MgSnN2 [R3m], (11-20) surface, 6.8 Å film
functional: r2SCAN+rVV10
remark: doubtful: it includes the strain energy of another functional's geometry
surface energy: 1.67 J/m²

NaTaO3 [R3c], (11-20) surface, 11.0 Å film
functional: PBE0@PBE
calculated band gap: 5.53 eV
experimental value: bulk NaTaO3 (orthorhombic perovskite, Pnma): band gap 4.0 eV

ordered W₀.₅Mo₀.₅Se₂ [C2/m], 2D slab, number of layers: 2
functional: DFT-r2SCAN
electron affinity: 3.88 eV

TiNbMo2 [Imm2]
functional: PET-OMAD-S (machine-learned potential)
formation energy: -0.13 eV per atom

Hf₄Sn₂SiGeO₁₆ [Pmmm]
functional: DFT-PBE
longitudinal speed of sound in a polycrystal: 6.569 km/s
transverse speed of sound in a polycrystal: 3.588 km/s
elastic Debye temperature: 524.5 K

cubic Laves phase CaPd₂
functional: DFT-PBEsol
lattice constant a: 7.608 Å
experimental value: a = 7.652 Å (C15)

cubic BAs [F-43m], (110) surface, 11.8 Å film
functional: DFT-r2SCAN
mean distance to the nearest neighbour: 2.045 Å
distance between the film's outermost nuclei: 10.50 Å
shortest distance between two atoms: 2.001 Å

Cs₃Rb₃Au₂Ge₈ [Pmm2]
functional: MACE-MPA-0 (machine-learned potential)
formation energy: -0.27 eV per atom

(110)-oriented CsCl-type YCu surface, 12.3 Å thick film
functional: DFT-PBE
work function: 3.25 eV

BaCuF₄ [Cmc2₁], neutral vacant F site (Va_{F}) (site 3 of 4), relative to the pure elements, supercell of 24 atoms
functional: DFT-PBEsol
formation energy: 2.51 eV

Zr₂InC MAX phase, C-site B (B_{C}), 1 out of 8
functional: DFT-PBE
density of states within about 0.4 eV of the Fermi level: 0.378 states/eV per atom

(010)-oriented Co₄HfZrSi₄ surface [C2/m], 3.7 Å thick film
functional: DFT-PBEsol
work function: 4.74 eV

Mg3Al2S6 [Pnnm]
functional: mBJ
calculated band gap: 4.76 eV

(11-20)-oriented InAlPSb surface [R3m], 8.4 Å thick film
functional: DFT (LDA)
electron affinity: 4.28 eV

Cu3Se2 [Cm], neutral Se vacancy, 30-atom cell
functional: DFT-PBEsol
mean outward shift of the defect site's first shell of neighbours: 0.136 Å
largest shift of a host atom: 0.442 Å

MgCu3 [R-3m], (11-20) surface, 6.8 Å film
functional: revPBE
work function: 3.38 eV

BiSbTe₃ [C2/m], 2D slab, layer number N = 1
functional: PBE+D3(BJ)
cleavage energy: 0.45 J/m²

MoSi₂C₃ [P3m1]
functional: DFT-PBE
lattice constant a: 3.110 Å
lattice constant c: 8.101 Å

RuCo2, (100) film, about 9 Å thick ({10-12} on the underlying hexagonal axes), with Al for the outermost Co
functional: DFT-PBEsol
remark: doubtful
net magnetic moment: 0.42 μB per atom

In3GaSe4 [Cm]
functional: PBE+D4
remark: doubtful: it includes the strain energy of another functional's geometry
formation energy: -0.49 eV per atom

Zn3CdTe4 [P-43m]
functional: HSE06@PBE
calculated band gap: 2.11 eV

pseudobrookite-type magnesium dititanate, neutral vacant O site (Va_{O}) (next to 2 Mg and 2 Ti), supercell size: 48 atoms
functional: DFT-PBE
remark: doubtful: the moment doesn't fit the electron count, so bands are partly filled on this k-mesh
net spin moment of the cell: 1 μB
largest spin moment on one atom: 0.168 μB

(100)-oriented Sc₅InN₆ surface [C2/m], 13.7 Å thick film
functional: DFT-PBE
ionization potential: 3.79 eV

(110)-oriented zinc blende Si₀.₅Ge₀.₅ surface, hydrogen-terminated film, 9.9 Å thick
functional: DFT-r2SCAN
ionization potential: 4.70 eV